Simulation summary

When NF3 adsorbed on α-cristobalite SiO2(101) with 4.9 Si-CH3 per nm² (coverage 0.61 per nm², intact) is calculated with r2SCAN+rVV10 (remark: not checked against measurements; at best metastable, as a reacted form is lower in r2SCAN+rVV10), the adsorption energy (negative if bound) is -0.20 eV.
When Ni(iPr-amd)2 adsorbed on Al/Ni-terminated NiAl(110) precovered with 2.4 CH3 per nm² (1.64 nm² cell, iPr-amd: N,N'-diisopropylacetamidinate) is calculated with optB88-vdW//rev-vdW-DF2 (remark: the same calculation in rev-vdW-DF2 missed its lab check on clean surfaces), the adsorption energy (negative if bound) is -1.88 eV.
We ran optB88-vdW//rev-vdW-DF2 on CHCCCH on the (321) surface of molybdenum (remark: the same calculation in rev-vdW-DF2 missed its lab check) and found that its adsorption energy (negative if bound) is -5.38 eV and its formation energy (against CH4(g) and H2(g)) is 3.33 eV.
When CH3NH2 on the (111) surface of iridium is calculated with rev-vdW-DF2 (remark: this method missed its lab check), the adsorption energy (negative if bound) is -1.53 eV and the formation energy (against CH4(g), NH3(g) and H2(g)) is -0.49 eV.
We ran r2SCAN+rVV10 on adsorbed PH3 on bare Rh(111) (1.01 intact molecules per nm²) (remark: this method missed its lab check; at best metastable, as a reacted form is lower in r2SCAN+rVV10) and found that its adsorption energy (negative if bound) is -1.96 eV.
When BF3 adsorbed on CH3-terminated Si(111), with one CH3 on each top Si atom (0.87 intact molecules per nm²) is calculated with RPBE-D3//r2SCAN+rVV10 (remark: not checked against measurements; at best metastable, as a reacted form is lower in r2SCAN+rVV10), the adsorption energy (negative if bound) is -0.16 eV.
We ran ωB97M-V//r2SCAN+rVV10 on pyridine adsorbed on amorphous HfO2 with 6.7 OH per nm² (0.84 intact molecules per nm²) (remark: not checked against measurements; one small patch, and a learned potential made the glass) and found that its adsorption energy (negative if bound) is -1.47 eV.
We ran HSE06-D3//r2SCAN+rVV10 on HfCp2Me2 adsorbed on amorphous Al2O3 with 7.2 OH per nm² (coverage 0.90 per nm², intact) (remark: not checked against measurements; one small patch, and a learned potential made the glass; the surface is metastable, as it has a lower form) and found that its adsorption energy (negative if bound) is -1.17 eV.
We ran r2SCAN+rVV10 on HfF4 on the hydroxylated (001) facet of anatase-phase TiO2 carrying 4.7 terminal OH groups per nm² (0.78 intact molecules per nm²) (remark: not checked against measurements; the real surface's reconstruction is left out) and found that its adsorption energy (negative if bound) is -2.49 eV.
When GeCl4 on H-terminated Si0.5Ge0.5(100)-(2×1), with one H per dimer atom (0.82 intact molecules per nm²) is calculated with rev-vdW-DF2//r2SCAN+rVV10 (remark: not checked against measurements; one random arrangement of the alloy; at best metastable, as a reacted form is lower in r2SCAN+rVV10), the adsorption energy (negative if bound) is -0.32 eV.
We ran RPBE//rev-vdW-DF2 on MoCl4 adsorbed on the Si-terminated (112) surface of tetragonal MoSi2 (remark: the same calculation in rev-vdW-DF2 missed its lab check) and found that its adsorption energy (negative if bound) is -1.16 eV and its formation energy (against Mo(s), HCl(g) and H2(g)) is -1.85 eV.
When Ru(tmm)(CO)3 adsorbed on Al-terminated RuAl(100) precovered with 14.9 Al per nm² (1.61 nm² cell, tmm: trimethylenemethane) is calculated with rev-vdW-DF2 (remark: this method missed its lab check on clean surfaces; the surface itself rearranges; an adsorbed state may be short-lived; the layer is metastable), the adsorption energy (negative if bound) is -1.67 eV.
When GaN(0001) with OH on three of every four top Ga atoms and H2O on the fourth, with adsorbed NH2 (0.95 intact molecules per nm²) is calculated with ωB97M-V//r2SCAN+rVV10 (remark: not checked against measurements; the slab has an unscreened polarization field; the surface is metastable, as it has a lower form), the adsorption energy (negative if bound) is -0.27 eV.
When Ti(CH3)2Cp2 adsorbed on Si-terminated C54-TiSi2(111) precovered with 17.6 Ti per nm² (cell cross-section 1.82 nm^2) is calculated with RPBE//rev-vdW-DF2 (remark: the same calculation in rev-vdW-DF2 missed its lab check on clean surfaces; the program warned about an electronic state; it may split as it lands), the adsorption energy (negative if bound) is -0.73 eV.
We ran rev-vdW-DF2//r2SCAN+rVV10 on MeOH adsorbed on bare Ge(100), with buckled dimers (p(2×2)) (0.78 intact molecules per nm²) (remark: the same calculation in r2SCAN+rVV10 missed its lab check) and found that its adsorption energy (negative if bound) is -0.68 eV.
When adsorbed Cl atom on the bare (111) surface of copper (areal density of adsorbates: 1.14 nm⁻²) is calculated with RPBE (remark: the same calculation in r2SCAN+rVV10 missed its lab check), the adsorption energy (negative if bound) is -2.93 eV and the adsorption energy (against half a free Cl2 molecule) is -1.64 eV.
We ran vdW-DF2 on BuPO3H2 adsorbed on TiN(111), with a full layer of O in the places of the next N, and H on one O in three (coverage 0.62 per nm², intact) (remark: not checked against measurements; an idealized termination) and found that its adsorption energy (negative if bound) is -1.30 eV.
We ran r2SCAN+rVV10 in VASP on Ga(NMe2)3 adsorbed on fluorinated bixbyite In2O3(111), with 10.1 F per nm² (coverage 0.56 per nm², intact) (remark: not checked against measurements; the gap nearly closes, so it's sensitive to the cell and method; one of several forms of this termination; counts from the monomer, though the vapour can be largely dimers; a bond of the surface opens) and found that its adsorption energy (negative if bound) is -3.55 eV.
When C2H4 adsorbed on the clean m-ZrO2(-111) surface (0.75 intact molecules per nm²) is calculated with r2SCAN+rVV10, the adsorption energy (negative if bound) is -0.62 eV.
We ran rev-vdW-DF2 on cyclo[CH(SiH3)CHCHCHCH] adsorbed on Sc/Si-terminated ScSi(010) (axes c < a < b) (remark: this method missed its lab check; the program warned about an electronic state) and found that its adsorption energy (negative if bound) is -2.17 eV and its formation energy (against SiH4(g), CH4(g) and H2(g)) is 3.82 eV.
We ran ωB97M-V//r2SCAN+rVV10 on N2 adsorbed on a free monolayer of MoS2 (coverage 0.72 per nm², intact) (remark: not checked against measurements) and found that its adsorption energy (negative if bound) is -0.11 eV.
When iPrOH adsorbed on bare Ti(0001) (coverage 0.84 per nm², intact) is calculated with rev-vdW-DF2 (remark: the same calculation in r2SCAN+rVV10 missed its lab check; the program warned about an electronic state; at best metastable, as a reacted form is lower in r2SCAN+rVV10), the adsorption energy (negative if bound) is -1.23 eV.
When benzaldehyde adsorbed on bare RuO2(110) (0.85 intact molecules per nm²) is calculated with rev-vdW-DF2 (remark: the same calculation in r2SCAN+rVV10 missed its lab check), the adsorption energy (negative if bound) is -1.77 eV.
When H2O adsorbed on a free monolayer of WS2 (coverage 0.72 per nm², intact) is calculated with HSE06-D3//r2SCAN+rVV10 (remark: not checked against measurements), the adsorption energy (negative if bound) is -0.17 eV.